Simulation summary

DFT (r2SCAN) predicts that WTi₂IrO₈ [Cmm2] (external pressure of 10 GPa) has a largest Ti–ligand distance in the first coordination shell of 2.029 angstrom and a relative volume variation of -3.575 %.
DFT (r2SCAN) predicts that TiWAl₆ [C2/m] (+1% uniaxial strain parallel to [100]) has a largest Ti–ligand distance in the first coordination shell of 2.874 angstrom and a mean transverse normal strain of -0.181 %.
DFT (r2SCAN) predicts that TiSe [Pnma] ((001) biaxial strain, ε = -1.2%) has a largest Ti–ligand distance in the first coordination shell of 2.959 angstrom and a strain perpendicular to the (001) plane of 1.034 %.
DFT (r2SCAN) gives TiRhPtCu [Pmmm] (at 1.5 GPa) a largest Ti–ligand distance in the first coordination shell of 2.792 angstrom and a relative volume variation of -0.655 %.
DFT (r2SCAN) gives Ti₄CoNi₃Si₄ [Pm] (-3% uniaxial strain parallel to [010]) a largest Ti–ligand distance in the first coordination shell of 2.939 angstrom and a mean transverse normal strain of 1.006 %.
DFT (r2SCAN) predicts that TiNb₁₁ [Immm] (external pressure of 4 GPa) has a largest Ti–ligand distance in the first coordination shell of 2.844 angstrom and a relative volume variation of -2.230 %.
DFT (r2SCAN) gives Ti₃VN₄ [Cmmm] ((001) biaxial strain, ε = -0.75%) a largest Ti–ligand distance in the first coordination shell of 2.104 angstrom and a strain perpendicular to the (001) plane of 0.464 %.
DFT-PBEsol predicts that Ti₄Ni₄GeSi₃ [Pm] (+1% uniaxial strain parallel to [100]) has a largest Ti–ligand distance in the first coordination shell of 3.269 angstrom and a mean transverse normal strain of -0.269 %.
DFT (r2SCAN) gives ordered Zr₀.₅Ti₀.₅N [C2/m] (-4.5% uniaxial strain parallel to [100]) a largest Ti–ligand distance in the first coordination shell of 2.285 angstrom and a mean transverse normal strain of 1.294 %.
DFT (r2SCAN) predicts that TiAl₂ [Pmmn] has a largest Ti–ligand distance in the first coordination shell of 3.084 angstrom.
DFT (r2SCAN) predicts that ordered Ti₁.₅Hf₁.₅V [Immm] (external pressure of 12 GPa) has a largest Ti–ligand distance in the first coordination shell of 3.439 angstrom and a relative volume variation of -8.411 %.
DFT-PBEsol gives TiSiO4 [Pmmm] (-1% biaxial strain in the (001) plane) a largest Ti–ligand distance in the first coordination shell of 1.972 angstrom and a strain perpendicular to the (001) plane of 0.365 %.
DFT (r2SCAN) predicts that TiNbMo₁₄ [Cmmm] (-1.5% uniaxial strain parallel to [001]) has a largest Ti–ligand distance in the first coordination shell of 2.757 angstrom and a mean transverse normal strain of 0.489 %.
DFT (r2SCAN) predicts that Ti2N2S [Cmc21] (+2% uniaxial strain along [001]) has a largest Ti–ligand distance in the first coordination shell of 1.913 angstrom and a mean transverse normal strain of -0.455 %.
DFT (r2SCAN) gives Ti₃NbAl₈ [Cm] (+2% uniaxial strain parallel to [010]) a largest Ti–ligand distance in the first coordination shell of 3.008 angstrom and a mean transverse normal strain of -0.498 %.
r2SCAN+D3(BJ) gives TiSn₂Pt₂Se₁₀ [C2/m] (external pressure of 6 GPa) a largest Ti–ligand distance in the first coordination shell of 2.554 angstrom and a relative volume variation of -11.94 %.